Relaxed structures from a DFT study of F on Se's site in free-standing monolayer SnSe (puckered)

They can include metastable forms and reference structures, such as a clean host or a free molecule. Learned potentials proposed many of the starting structures, and made any amorphous part.

A slab (FSe49Sn50, charge +1), relaxed in HSE06:
100
Lattice="20.9809 0 0 0 22.5508 0 0 0 19" pbc="T T F"
Sn 0.004 4.581 7.949
Sn 16.779 0.017 8.043
Sn -0.001 0.055 7.955
Sn 4.235 4.539 8.027
Sn 16.752 4.539 8.024
Sn 4.205 0.021 8.052
Se 2.083 2.67 8.12
Se 18.903 2.672 8.11
Sn 8.42 4.54 8.062
Sn 12.568 4.539 8.06
Sn 8.381 9.043 8.147
Sn 12.608 9.043 8.146
Sn 0.003 9.074 8.073
Sn 4.198 9.064 8.084
Sn 16.789 9.064 8.084
Sn 0.003 13.547 8.114
Sn 4.205 13.558 8.143
Sn 16.782 13.558 8.142
Sn 0.004 18.037 8.097
Sn 4.198 18.045 8.13
Sn 16.787 18.043 8.127
Sn 8.402 22.534 8.076
Sn 12.583 22.533 8.074
Se 6.328 2.674 8.242
Se 14.659 2.673 8.238
Se 2.118 7.192 8.241
Se 18.869 7.191 8.24
Sn 8.408 13.536 8.179
Sn 12.578 13.536 8.179
Sn 8.392 18.053 8.154
Sn 12.593 18.051 8.153
Se 10.493 2.656 8.296
Se 6.26 7.125 8.292
Se 14.727 7.125 8.292
Se 10.494 7.199 8.299
Se 2.103 11.67 8.315
Se 6.319 11.684 8.348
Se 14.667 11.685 8.347
Se 18.884 11.67 8.315
Se 2.107 16.17 8.327
Se 18.88 16.17 8.326
Se 2.088 20.733 8.298
Se 6.283 20.694 8.317
Se 10.493 20.652 8.31
Se 14.701 20.692 8.313
Se 18.895 20.726 8.288
Se 10.492 11.602 8.38
Se 6.288 16.167 8.376
Se 10.492 16.196 8.386
Se 14.696 16.165 8.374
F 20.965 0.488 9.951
Se 0.003 4.962 10.628
Se 8.404 0.386 10.741
Se 12.584 0.386 10.739
Se 4.201 0.511 10.709
Se 16.787 0.507 10.7
Se 4.081 4.767 10.734
Se 16.907 4.764 10.73
Se 8.398 4.932 10.742
Se 12.592 4.93 10.74
Sn 2.234 2.482 10.778
Sn 18.762 2.469 10.767
Se 8.348 9.344 10.833
Se 12.639 9.346 10.833
Se 0.003 9.384 10.751
Se 4.193 9.418 10.759
Se 16.793 9.418 10.758
Se 0.003 13.92 10.784
Se 4.194 13.905 10.816
Se 8.409 13.912 10.849
Se 12.576 13.911 10.849
Se 16.793 13.906 10.815
Se 0.002 18.43 10.76
Se 4.154 18.483 10.8
Se 8.37 18.461 10.82
Se 12.617 18.46 10.818
Se 16.832 18.483 10.797
Sn 6.344 2.303 10.917
Sn 14.646 2.301 10.912
Sn 2.073 6.809 10.902
Sn 6.33 6.774 10.937
Sn 14.664 6.767 10.937
Sn 18.912 6.807 10.901
Sn 18.896 20.322 10.949
Sn 10.495 2.247 10.959
Sn 10.496 6.808 10.966
Sn 10.494 11.209 11.033
Sn 2.095 11.284 10.979
Sn 6.267 11.287 11.012
Sn 14.72 11.287 11.011
Sn 18.891 11.284 10.979
Sn 2.092 15.794 10.998
Sn 6.301 15.771 11.038
Sn 14.685 15.771 11.036
Sn 18.894 15.794 10.997
Sn 2.089 20.32 10.956
Sn 6.295 20.341 10.989
Sn 10.493 20.322 10.99
Sn 14.691 20.341 10.985
Sn 10.493 15.802 11.051

A slab (FSe49Sn50, net moment 1 μB), relaxed in HSE06:
100
Lattice="20.9809 0 0 0 22.5508 0 0 0 19" pbc="T T F"
Se 2.175 2.753 7.942
Sn 4.257 4.599 7.943
Sn 8.403 0.018 8.039
Sn 8.409 4.527 8.003
Sn 20.976 4.543 8.002
Sn 4.199 9.056 8.045
Sn 4.196 22.504 7.951
Sn 12.603 0.006 8.087
Sn 16.813 0.002 8.135
Se 6.314 2.656 8.146
Sn 12.596 4.539 8.06
Sn 16.807 4.499 8.112
Sn -0.001 9.046 8.068
Sn 12.608 9.036 8.089
Sn 16.794 9.038 8.099
Sn 8.408 9.069 8.071
Sn 4.193 13.561 8.091
Sn 8.396 13.566 8.099
Sn 12.598 13.556 8.116
Sn 16.787 13.561 8.124
Sn 20.973 13.56 8.11
Sn 4.165 18.083 8.11
Sn 8.389 18.057 8.093
Sn 12.591 18.069 8.112
Sn 20.967 18.076 8.122
Se 10.499 2.653 8.234
Se 2.097 7.173 8.217
Se 6.31 7.202 8.234
Se 10.499 7.18 8.246
Sn 16.798 18.08 8.151
Se 6.302 20.675 8.234
Se 14.686 2.661 8.286
Se 14.705 7.149 8.281
Se 18.885 7.168 8.267
Se 2.091 11.688 8.277
Se 6.297 11.694 8.27
Se 10.498 11.689 8.284
Se 14.688 11.681 8.307
Se 18.879 11.684 8.299
Se 2.09 16.198 8.305
Se 6.271 16.203 8.299
Se 10.489 16.191 8.304
Se 14.707 16.21 8.318
Se 18.872 16.185 8.331
Se 2.059 20.684 8.259
Se 10.498 20.688 8.27
Se 14.695 20.679 8.326
Se 18.908 2.61 8.356
Se 18.956 20.754 8.416
Sn 0.044 0.178 8.546
Sn 1.941 1.989 10.504
Se 4.205 0.431 10.598
F 20.025 0.392 10.643
Se 4.179 4.848 10.624
Se 8.374 0.417 10.695
Se 12.561 0.41 10.748
Se 0.05 4.878 10.668
Se 8.375 4.904 10.671
Se 12.573 4.922 10.725
Se 0.009 9.406 10.737
Se 4.202 9.416 10.712
Se 8.396 9.42 10.739
Se 16.679 0.409 10.8
Sn 6.272 2.33 10.817
Se 16.806 4.893 10.769
Se 12.589 9.402 10.757
Se 16.792 9.404 10.766
Se 0.004 13.926 10.779
Se 4.197 13.924 10.759
Se 8.387 13.929 10.767
Se 12.588 13.938 10.781
Se 16.78 13.923 10.793
Se 0.015 18.433 10.792
Se 12.563 18.439 10.778
Se 16.776 18.436 10.823
Se 4.174 18.481 10.786
Se 8.373 18.465 10.756
Sn 10.462 2.288 10.903
Sn 2.11 6.739 10.88
Sn 6.249 6.742 10.889
Sn 18.94 6.744 10.925
Sn 10.467 6.79 10.907
Sn 14.694 6.773 10.945
Sn 2.106 11.279 10.938
Sn 6.289 11.289 10.933
Sn 10.49 11.281 10.947
Sn 2.116 20.323 10.921
Sn 10.473 20.335 10.939
Sn 6.304 20.356 10.91
Sn 18.808 2.15 11.028
Sn 14.617 2.311 10.956
Sn 14.693 11.275 10.967
Sn 18.894 11.273 10.959
Sn 2.092 15.803 10.968
Sn 6.291 15.79 10.957
Sn 10.491 15.805 10.966
Sn 14.69 15.803 10.981
Sn 18.885 15.792 10.99
Sn 14.654 20.304 10.99
Sn 18.858 20.288 11.058

A slab (FSe49Sn50, net moment 1 μB), relaxed in HSE06:
100
Lattice="20.9809 0 0 0 22.5508 0 0 0 19" pbc="T T F"
Sn 0.091 0.052 7.93
Sn 20.954 4.595 8.038
Sn 4.223 0.017 8.051
Se 2.083 2.725 8.135
Sn 4.224 4.583 8.105
Sn 4.213 9.077 8.149
Sn 20.977 9.088 8.127
Sn 20.977 13.562 8.15
Sn 20.973 18.03 8.115
Sn 4.214 18.062 8.135
Sn 12.592 0.048 8.184
Sn 8.407 0.054 8.157
Sn 16.806 0.092 8.187
Sn 8.384 4.549 8.164
Sn 12.58 4.562 8.193
Sn 16.751 4.569 8.179
Sn 8.411 9.054 8.212
Sn 12.543 9.06 8.213
Sn 16.755 9.079 8.164
Sn 4.238 13.562 8.161
Sn 8.41 13.591 8.218
Sn 12.574 13.592 8.223
Sn 16.741 13.568 8.181
Sn 8.412 18.103 8.196
Sn 12.591 18.128 8.222
Sn 16.795 18.105 8.195
Se 2.099 20.679 8.209
Se 6.281 2.654 8.292
Se 18.903 2.669 8.273
Se 2.103 7.208 8.29
Se 18.862 7.214 8.309
Se 2.111 11.696 8.331
Se 18.86 11.701 8.339
Se 2.108 16.183 8.318
Se 18.856 16.175 8.342
Se 6.301 20.708 8.318
Se 10.488 2.668 8.365
Se 14.682 2.671 8.365
Se 10.477 7.132 8.378
Se 6.288 7.166 8.372
Se 14.691 7.154 8.357
Se 6.333 11.681 8.368
Se 10.512 11.672 8.41
Se 14.647 11.678 8.385
Se 6.312 16.193 8.379
Se 10.509 16.224 8.409
Se 14.715 16.25 8.408
Se 10.496 20.707 8.372
Se 14.717 20.736 8.381
Se 18.974 20.828 8.392
F 0.435 0.503 9.97
Se 4.105 0.428 10.704
Sn 1.903 2.203 10.739
Se 0.005 4.957 10.711
Se 8.356 0.424 10.82
Se 12.584 0.415 10.848
Se 16.808 0.481 10.849
Se 4.095 4.826 10.785
Se 8.346 4.889 10.836
Se 4.191 9.438 10.816
Se 16.789 9.437 10.833
Se 20.978 9.43 10.798
Se 0.002 13.942 10.814
Se 4.204 13.927 10.827
Se 16.776 13.924 10.849
Se 0.004 18.406 10.775
Se 4.139 18.502 10.798
Sn 18.778 2.507 10.935
Se 16.918 4.795 10.875
Se 12.59 4.932 10.863
Se 8.39 9.41 10.879
Se 12.613 9.356 10.889
Se 8.404 13.955 10.884
Se 12.606 13.984 10.888
Se 8.363 18.497 10.856
Se 12.613 18.503 10.886
Se 16.871 18.536 10.864
Sn 2.073 20.35 10.889
Sn 6.216 2.299 10.956
Sn 10.463 2.281 11.026
Sn 14.679 2.308 11.036
Sn 6.217 6.726 11.021
Sn 2.076 6.825 10.951
Sn 10.456 6.775 11.044
Sn 14.673 6.81 11.006
Sn 18.922 6.848 10.971
Sn 2.095 11.325 10.995
Sn 6.283 11.306 11.031
Sn 14.697 11.298 11.046
Sn 18.885 11.331 11.003
Sn 2.1 15.823 10.989
Sn 6.293 15.811 11.041
Sn 18.884 15.823 11.008
Sn 6.267 20.376 10.988
Sn 10.485 20.361 11.044
Sn 14.711 20.395 11.044
Sn 18.953 20.357 11.035
Sn 10.499 11.253 11.066
Sn 10.501 15.844 11.07
Sn 14.711 15.834 11.067

A slab (FSe49Sn50, net moment 1 μB), relaxed in HSE06:
100
Lattice="20.9809 0 0 0 22.5508 0 0 0 19" pbc="T T F"
Sn 16.729 4.589 7.918
Sn 20.957 4.583 7.892
Se 18.813 2.762 7.965
Sn 4.204 4.538 8.004
Sn 8.408 4.542 8.027
Sn 12.587 4.509 7.998
Sn 4.185 9.077 8.028
Sn 12.576 9.093 8.025
Sn 16.752 9.082 7.986
Sn 20.967 9.087 7.996
Sn 8.376 0 8.1
Sn 12.594 0.02 8.081
Sn 16.799 0.006 8.051
Se 2.082 2.687 8.136
Se 18.863 7.215 8.136
Sn 8.394 9.05 8.053
Sn 12.552 13.548 8.087
Sn 0.001 13.591 8.082
Sn 4.198 13.597 8.093
Sn 8.366 13.591 8.096
Sn 16.778 13.581 8.07
Sn 16.772 18.045 8.134
Sn 8.38 18.07 8.132
Sn 12.577 18.083 8.119
Sn 4.154 22.536 8.128
Se 10.486 2.65 8.248
Se 14.677 2.641 8.182
Se 6.313 2.683 8.241
Se 6.262 7.146 8.198
Se 2.1 7.204 8.174
Se 10.484 7.199 8.207
Se 14.661 7.217 8.196
Se 10.448 11.648 8.248
Se 2.1 11.708 8.242
Se 14.666 11.707 8.23
Se 18.881 11.704 8.228
Sn 0.007 18.091 8.175
Sn 4.172 18.115 8.175
Se 6.288 11.71 8.264
Se 2.088 16.205 8.327
Se 6.306 16.182 8.295
Se 10.493 16.214 8.318
Se 14.672 16.175 8.291
Se 18.876 16.19 8.311
Se 10.49 20.689 8.296
Se 14.7 20.702 8.293
Se 2.12 20.662 8.445
Se 6.272 20.691 8.353
Se 18.915 20.714 8.422
Sn 20.885 0.045 8.828
Sn 19.097 2.138 10.564
Se 16.8 4.895 10.593
Se 20.926 4.958 10.567
Se 12.617 0.428 10.738
Se 16.841 0.494 10.686
Se 4.081 4.832 10.711
Se 12.609 4.927 10.655
Se 8.418 4.978 10.694
Se 4.18 9.435 10.695
Se 8.329 9.357 10.738
Se 12.579 9.433 10.698
Se 16.777 9.432 10.658
Se 20.973 9.418 10.67
Se 16.765 13.903 10.744
Se 8.415 0.416 10.754
Se 4.192 0.555 10.768
Sn 2.298 2.606 10.802
Sn 2.011 6.818 10.831
Sn 18.842 6.813 10.8
Sn 6.396 6.871 10.845
Se 4.195 13.923 10.766
Se 8.406 13.913 10.76
Se 12.563 13.887 10.758
Se 20.972 13.917 10.755
Se 4.254 18.334 10.839
Se 8.403 18.448 10.806
Se 16.758 18.401 10.8
Se 12.607 18.472 10.785
F 0.206 21.789 10.785
Sn 6.355 2.324 10.914
Sn 10.526 2.281 10.918
Sn 14.746 2.34 10.862
Sn 10.554 6.824 10.872
Sn 14.729 6.778 10.853
Sn 2.083 11.307 10.9
Sn 6.262 11.304 10.922
Sn 10.478 11.289 10.905
Sn 14.684 11.301 10.894
Sn 18.872 11.296 10.886
Se 20.956 18.378 10.861
Sn 2.1 15.795 10.986
Sn 6.269 15.84 10.96
Sn 10.47 15.774 10.976
Sn 14.67 15.771 10.952
Sn 18.871 15.779 10.97
Sn 6.283 20.262 11.013
Sn 10.499 20.345 10.964
Sn 14.691 20.332 10.958
Sn 18.857 20.243 11.092
Sn 2.038 20.3 11.108

A slab (FSe49Sn50, charge -1), relaxed in HSE06:
100
Lattice="20.9809 0 0 0 22.5508 0 0 0 19" pbc="T T F"
Sn 4.137 4.434 7.381
Sn 8.418 4.528 7.379
Sn 12.635 4.529 7.425
Sn -0.001 9.037 7.431
Sn 4.163 9.029 7.376
Sn 8.354 9.046 7.375
Sn 12.553 9.115 7.395
Sn 16.778 9.056 7.416
Sn 12.54 13.45 7.391
Sn 4.153 13.633 7.408
Sn 8.294 13.672 7.393
Sn 8.42 17.97 7.402
Sn 4.04 18.252 7.447
Sn 4.217 22.451 7.386
Sn 8.458 22.543 7.418
Sn 12.704 0.015 7.526
Se 6.32 2.641 7.543
Sn 20.928 4.494 7.452
Sn 16.777 4.564 7.468
Se 6.221 7.1 7.532
Se 10.446 7.205 7.541
Se 10.453 11.585 7.525
Se 6.225 11.767 7.543
Sn 16.803 13.558 7.487
Sn 20.978 13.608 7.476
Se 6.417 16.065 7.549
Sn 16.757 17.998 7.533
Sn 12.615 18.067 7.473
Se 2.253 20.489 7.549
Se 2.021 2.555 7.56
Se 10.525 2.668 7.62
Se 2.096 7.151 7.589
Se 14.673 7.23 7.58
Se 18.892 7.169 7.62
Se 14.711 11.644 7.592
Se 2.083 11.71 7.6
Se 18.909 11.695 7.632
Se 14.69 16.135 7.602
Se 10.57 16.161 7.603
Se 6.366 20.668 7.62
Se 10.566 20.691 7.637
Se 14.696 2.662 7.744
Se 1.958 16.346 7.704
Sn 20.879 18.239 7.709
Sn 16.973 0.05 7.815
Se 18.821 2.712 7.759
Se 18.869 16.174 7.752
Se 14.795 20.72 7.802
Se 19.138 20.989 8.558
Sn 20.771 0.199 9.827
Se 8.373 4.944 10.041
Se 4.195 9.446 10.028
Se 8.28 9.403 10.036
Se 12.574 13.814 10.049
Se 4.285 0.418 10.055
Se 8.455 0.409 10.072
Se 4.095 4.742 10.07
Se 0.002 4.942 10.103
Se 12.552 5.014 10.063
Se 16.737 5.003 10.113
Se 0.03 9.418 10.094
Se 12.555 9.416 10.065
Se 16.805 9.427 10.083
Se 0.014 13.933 10.147
Se 8.434 13.856 10.064
Se 4.169 13.993 10.064
Se 4.325 18.323 10.111
Se 8.458 18.381 10.072
Se 12.59 18.409 10.142
Se 12.602 0.421 10.182
Sn 2.314 2.32 10.174
Sn 6.402 2.298 10.203
Sn 6.288 6.775 10.174
Sn 10.482 6.87 10.206
Sn 14.657 6.896 10.247
Sn 6.25 11.348 10.205
Sn 10.41 11.345 10.182
Se 16.772 13.883 10.16
Sn 6.236 15.919 10.207
Se 16.658 18.235 10.175
Sn 2.032 20.591 10.205
Sn 10.531 2.287 10.286
Sn 2.076 6.764 10.251
Sn 18.865 6.819 10.287
Sn 2.111 11.32 10.254
Sn 14.657 11.275 10.258
Sn 18.905 11.291 10.287
Sn 10.487 15.697 10.265
Sn 14.675 15.763 10.284
Sn 2.092 15.869 10.349
Sn 6.342 20.201 10.282
Sn 10.511 20.295 10.29
Se 16.721 0.564 10.422
Sn 14.645 2.38 10.427
Sn 18.871 15.761 10.394
Se 0.051 18.471 10.399
Sn 14.699 20.218 10.427
Sn 18.84 2.38 10.453
Sn 18.826 20.017 11.085
F 20.232 21.787 11.625

A slab (FSe49Sn50, charge -1), relaxed in HSE06:
100
Lattice="20.9809 0 0 0 22.5508 0 0 0 19" pbc="T T F"
Sn 16.724 4.602 7.988
Sn 20.927 4.569 7.959
Sn 8.395 0.002 8.119
Sn 12.58 0.021 8.109
Sn 16.765 0.016 8.094
Se 2.088 2.7 8.149
Se 18.803 2.753 8.106
Sn 12.585 4.544 8.058
Sn 4.192 4.555 8.052
Sn 8.393 4.554 8.071
Sn 4.179 9.094 8.093
Sn 8.387 9.092 8.123
Sn 12.559 9.125 8.084
Sn 16.755 9.06 8.056
Sn 20.969 9.079 8.067
Sn 12.568 13.498 8.143
Sn 4.185 13.634 8.149
Sn 16.786 13.578 8.138
Sn 20.973 13.605 8.135
Sn 4.174 22.44 8.108
Se 6.302 2.688 8.247
Se 14.657 2.676 8.242
Se 2.105 7.211 8.231
Se 14.665 7.22 8.241
Se 18.883 7.197 8.209
Sn 8.343 13.648 8.156
Sn 8.41 17.958 8.156
Sn 12.596 18.07 8.167
Sn 16.779 18.093 8.198
Sn 20.951 18.136 8.19
Sn 4.114 18.186 8.156
Se 10.481 2.675 8.278
Se 6.255 7.169 8.259
Se 10.456 7.225 8.259
Se 10.507 11.61 8.299
Se 2.087 11.725 8.295
Se 6.261 11.747 8.309
Se 14.707 11.672 8.294
Se 18.889 11.709 8.286
Se 6.43 16.03 8.334
Se 14.706 16.199 8.343
Se 2.048 16.251 8.332
Se 10.497 20.69 8.316
Se 14.662 20.685 8.315
Se 10.547 16.152 8.365
Se 18.855 16.205 8.352
Se 2.303 20.419 8.38
Se 6.33 20.667 8.352
Se 18.892 20.783 8.391
Sn 20.736 0.296 8.826
Se 16.765 4.921 10.646
Se 20.951 4.926 10.628
Se 16.772 0.441 10.728
Se 4.18 0.507 10.741
Sn 19.087 2.047 10.734
Se 8.393 4.965 10.737
Se 12.582 4.955 10.712
Se 0 9.422 10.736
Se 16.808 9.408 10.727
F 0.487 21.809 10.696
Se 8.414 0.423 10.768
Se 12.601 0.44 10.763
Sn 2.275 2.555 10.795
Se 4.098 4.834 10.759
Se 8.318 9.412 10.796
Se 12.6 9.402 10.751
Se 4.178 9.454 10.753
Se 8.492 13.812 10.823
Se 12.626 13.871 10.811
Se 16.782 13.915 10.806
Se 4.153 13.971 10.815
Se 20.966 13.951 10.801
Se 4.397 18.2 10.825
Se 8.451 18.412 10.821
Se 12.604 18.467 10.824
Sn 6.33 2.3 10.908
Sn 10.513 2.297 10.942
Sn 14.741 2.333 10.914
Sn 2.005 6.796 10.882
Sn 6.345 6.837 10.898
Sn 10.528 6.84 10.916
Sn 14.712 6.81 10.902
Sn 18.839 6.769 10.869
Sn 2.082 11.32 10.948
Sn 18.88 11.291 10.94
Se 20.918 18.446 10.862
Se 16.775 18.466 10.862
Sn 6.26 11.347 10.963
Sn 10.453 11.329 10.955
Sn 14.682 11.254 10.954
Sn 10.499 15.706 11.023
Sn 14.696 15.781 10.998
Sn 18.87 15.817 11.007
Sn 2.073 15.857 10.991
Sn 6.246 15.879 10.992
Sn 6.323 20.198 11.008
Sn 2.038 20.331 11.041
Sn 10.51 20.332 10.98
Sn 14.683 20.359 10.984
Sn 18.842 20.383 11.036

A slab (FSe49Sn50, charge -1), relaxed in HSE06:
100
Lattice="20.9809 0 0 0 22.5508 0 0 0 19" pbc="T T F"
Se 2.205 20.594 7.699
Sn 4.309 22.522 7.733
Sn 8.435 0.041 7.909
Sn 4.185 13.561 7.917
Sn 8.395 13.57 7.931
Sn 4.227 18.039 7.87
Sn 8.439 18.013 7.871
Sn 20.946 18.086 7.88
Sn 0.272 0.028 8.036
Sn 12.636 0.04 7.999
Sn 4.139 4.535 7.974
Sn 8.39 4.557 7.956
Sn 12.62 4.576 8.027
Sn 4.165 9.032 7.975
Sn 12.602 9.047 8.009
Sn 16.807 9.03 8.047
Sn 20.968 9.022 8.028
Sn 8.38 9.058 7.97
Sn 12.613 13.539 7.959
Sn 16.795 13.559 7.996
Sn 20.972 13.569 7.964
Se 6.347 16.135 8.039
Sn 12.624 18.088 7.953
Sn 16.815 18.15 8.033
Se 6.368 20.667 8.019
Sn 16.885 0.084 8.099
Se 2.092 2.644 8.103
Se 6.278 2.682 8.058
Sn 20.943 4.432 8.1
Se 2.082 11.693 8.143
Se 6.282 11.699 8.112
Se 10.525 11.675 8.122
Se 2.074 16.219 8.06
Se 10.543 16.168 8.094
Se 18.86 16.206 8.14
Se 10.52 20.723 8.114
Se 10.503 2.701 8.152
Sn 16.886 4.455 8.159
Se 2.074 7.157 8.211
Se 6.282 7.186 8.163
Se 10.479 7.181 8.177
Se 14.705 7.163 8.223
Se 14.709 11.666 8.186
Se 18.881 11.689 8.184
Se 14.737 16.253 8.158
Se 14.717 20.727 8.217
Se 14.695 2.688 8.275
Se 18.887 7.162 8.275
Se 18.982 20.82 8.335
Se 18.919 2.548 8.604
Se 4.209 0.284 10.4
Sn 2.001 20.586 10.358
Sn 1.639 1.419 10.524
Se 4.234 18.399 10.514
Se 8.406 18.412 10.527
Se 0.04 18.509 10.524
Se 8.362 0.423 10.565
Se 4.191 4.886 10.633
Se 8.35 4.897 10.623
Se 4.201 9.465 10.625
Se 8.38 9.48 10.62
Se 8.399 13.943 10.579
Se 0.012 13.98 10.616
Se 4.183 13.995 10.566
Se 12.612 13.955 10.612
Se 12.556 18.434 10.614
Se 12.534 0.406 10.663
Sn 6.206 2.264 10.704
Se 0.034 4.904 10.742
Se 12.555 4.956 10.686
Se 12.572 9.448 10.663
Se 0.014 9.46 10.682
Se 16.791 9.453 10.702
Se 16.8 13.977 10.655
Sn 2.104 15.896 10.735
Sn 6.252 15.902 10.718
Se 16.793 18.475 10.704
Sn 6.266 20.267 10.695
Se 16.633 0.368 10.775
Sn 10.432 2.294 10.808
Se 16.756 4.976 10.783
Sn 6.232 6.763 10.826
Sn 10.442 6.795 10.836
Sn 2.11 11.335 10.81
Sn 6.288 11.352 10.781
Sn 10.469 11.354 10.791
Sn 10.486 15.806 10.764
Sn 14.7 15.845 10.817
Sn 18.905 15.857 10.801
Sn 10.465 20.306 10.77
Sn 14.596 2.277 10.928
Sn 2.097 6.748 10.88
Sn 14.674 6.836 10.89
Sn 18.937 6.768 10.941
Sn 14.677 11.309 10.85
Sn 18.895 11.325 10.85
Sn 14.665 20.312 10.87
Sn 18.929 20.355 10.95
F 19.951 0.543 11.257
Sn 18.703 2.155 11.301

A slab (FSe49Sn50, charge -2, net moment 1 μB), relaxed in HSE06:
100
Lattice="20.9809 0 0 0 22.5508 0 0 0 19" pbc="T T F"
Se 2.207 20.557 7.695
Sn 4.265 22.545 7.752
Sn 8.425 0.029 7.901
Sn 8.39 4.55 7.944
Sn 4.157 13.566 7.928
Sn 8.395 13.554 7.924
Sn 4.211 18.035 7.883
Sn 8.427 18.01 7.867
Sn 20.923 18.107 7.912
Sn 0.286 0.014 8.023
Sn 12.656 0.039 7.999
Se 6.279 2.674 8.031
Sn 4.131 4.55 7.969
Sn 12.642 4.572 8.034
Sn 4.141 9.037 7.975
Sn 12.639 9.039 8.004
Sn 8.382 9.054 7.96
Sn 12.64 13.541 7.961
Sn 16.811 13.579 8.02
Sn 20.963 13.59 7.993
Se 6.344 16.122 8.017
Sn 12.635 18.073 7.957
Se 6.347 20.671 7.994
Sn 16.886 0.083 8.132
Se 2.083 2.65 8.058
Se 10.508 2.697 8.125
Sn 20.929 4.458 8.119
Se 6.276 7.184 8.132
Se 10.492 7.18 8.137
Sn 16.825 9.044 8.07
Sn 20.959 9.045 8.055
Se 2.07 11.674 8.139
Se 6.269 11.69 8.081
Se 10.538 11.667 8.09
Se 2.06 16.202 8.056
Se 10.536 16.162 8.068
Se 14.749 16.235 8.144
Se 18.861 16.179 8.149
Sn 16.844 18.17 8.051
Se 10.525 20.719 8.081
Sn 16.935 4.444 8.183
Se 2.061 7.136 8.2
Se 14.728 7.136 8.214
Se 14.72 11.654 8.178
Se 18.882 11.666 8.188
Se 14.72 20.706 8.207
Se 14.712 2.672 8.265
Se 18.889 7.144 8.28
Se 18.975 20.785 8.343
Se 18.948 2.495 8.618
Se 4.21 0.298 10.417
Sn 2.009 20.59 10.352
Sn 1.644 1.432 10.475
Se 4.247 18.386 10.526
Se 8.403 18.389 10.524
Se 8.37 0.398 10.555
Se 4.209 4.877 10.625
Se 8.353 4.878 10.61
Se 4.208 9.45 10.622
Se 8.386 9.458 10.606
Se 8.401 13.911 10.57
Se 12.599 13.934 10.612
Se 0.012 13.976 10.643
Se 4.194 13.976 10.575
Se 12.539 18.413 10.613
Se 0.045 18.499 10.554
Se 12.525 0.38 10.662
Sn 6.244 2.294 10.679
Se 12.545 4.942 10.689
Se 12.568 9.42 10.657
Se 16.779 9.447 10.722
Se 0.022 9.458 10.708
Sn 6.299 11.363 10.746
Se 16.794 13.97 10.677
Sn 10.467 15.819 10.736
Sn 2.119 15.893 10.726
Sn 6.268 15.918 10.695
Se 16.777 18.459 10.718
Sn 6.282 20.286 10.665
Sn 10.451 20.331 10.735
Se 16.612 0.359 10.803
Sn 10.428 2.31 10.779
Se 0.037 4.906 10.76
Se 16.765 4.953 10.803
Sn 6.255 6.779 10.793
Sn 10.433 6.828 10.795
Sn 2.134 11.336 10.805
Sn 14.648 11.312 10.84
Sn 18.889 11.315 10.85
Sn 10.471 11.37 10.756
Sn 14.68 15.849 10.799
Sn 18.897 15.85 10.811
Sn 14.564 2.286 10.914
Sn 2.115 6.744 10.865
Sn 14.67 6.824 10.876
Sn 18.933 6.762 10.945
Sn 14.634 20.304 10.859
Sn 18.919 20.343 10.96
F 19.934 0.469 11.292
Sn 18.714 2.107 11.305

A slab (FSe49Sn50, charge -2, net moment 1 μB), relaxed in HSE06:
100
Lattice="20.9809 0 0 0 22.5508 0 0 0 19" pbc="T T F"
Sn 0.008 4.635 7.911
Sn 4.213 4.599 8.008
Sn 16.763 4.618 8.001
Sn 8.381 0.024 8.141
Sn 12.614 0.017 8.14
Se 2.108 2.789 8.125
Se 18.857 2.82 8.084
Sn 8.376 4.519 8.08
Sn 12.623 4.503 8.077
Sn 4.228 9.094 8.097
Sn 8.425 9.107 8.105
Sn 12.562 9.122 8.107
Sn 16.751 9.133 8.096
Sn 20.979 9.121 8.085
Sn 16.877 22.413 8.132
Se 14.72 2.65 8.233
Se 2.097 7.24 8.219
Se 6.314 7.224 8.25
Se 18.863 7.262 8.208
Sn 0.007 13.627 8.182
Sn 4.214 13.608 8.178
Sn 8.384 13.576 8.179
Sn 16.769 13.648 8.177
Sn 12.592 13.655 8.191
Sn 12.579 17.998 8.192
Sn 0.029 18.108 8.24
Sn 8.364 18.072 8.213
Sn 4.138 18.173 8.245
Sn 16.877 18.177 8.206
Sn 4.119 22.49 8.159
Se 10.498 2.648 8.264
Se 6.286 2.667 8.251
Se 10.509 7.207 8.258
Se 14.659 7.257 8.256
Se 2.105 11.733 8.312
Se 6.28 11.692 8.329
Se 10.446 11.693 8.319
Se 18.882 11.749 8.31
Se 14.69 11.751 8.316
Se 6.3 20.676 8.341
Se 10.49 20.719 8.334
Se 14.676 20.659 8.332
Se 14.577 16.084 8.364
Se 2.127 16.191 8.389
Se 6.288 16.216 8.389
Se 10.449 16.167 8.395
Se 18.909 16.205 8.365
Se 18.752 20.396 8.425
Se 2.12 20.609 8.453
Sn 0.049 0.362 8.939
Se 20.964 4.93 10.591
Se 16.888 0.416 10.743
Sn 1.807 2.154 10.746
Sn 19.151 2.242 10.692
Se 4.198 4.938 10.663
Se 8.401 4.932 10.728
Se 12.607 4.919 10.724
Se 16.786 4.95 10.667
Se 4.149 0.433 10.776
Se 8.376 0.449 10.786
Se 12.623 0.443 10.783
Se 4.182 9.413 10.766
Se 8.387 9.405 10.765
Se 12.588 9.464 10.769
Se 16.781 9.453 10.761
Se 20.976 9.452 10.75
Se 0.01 13.938 10.848
Se 4.218 13.919 10.843
Se 8.368 13.898 10.849
Se 16.785 13.956 10.842
Se 12.555 18.457 10.846
F 20.755 21.602 10.773
Sn 6.203 2.298 10.917
Sn 10.508 2.301 10.929
Sn 14.811 2.267 10.895
Sn 2.101 6.769 10.864
Sn 6.279 6.801 10.905
Sn 10.5 6.796 10.907
Sn 14.705 6.804 10.906
Sn 18.883 6.795 10.855
Se 12.512 13.849 10.858
Se 16.631 18.24 10.874
Se 0.042 18.33 10.919
Se 4.236 18.409 10.921
Se 8.392 18.493 10.866
Sn 2.1 11.306 10.959
Sn 6.311 11.265 10.979
Sn 14.668 11.339 10.965
Sn 18.878 11.325 10.957
Sn 10.497 11.352 10.973
Sn 10.478 15.736 11.047
Sn 2.122 15.808 11.04
Sn 6.285 15.827 11.029
Sn 18.884 15.833 11.02
Sn 14.714 15.885 11.015
Sn 14.708 20.262 10.995
Sn 6.278 20.361 11.01
Sn 10.489 20.364 10.993
Sn 2.095 20.297 11.089
Sn 18.987 20.286 11.084
